Computed values

[r2SCAN+rVV10] C15 ScAl₂: B0 = 96 GPa
[r²SCAN] orthorhombic Ba₃Ag₄As₄ (Immm, no. 71): B0 = 57 GPa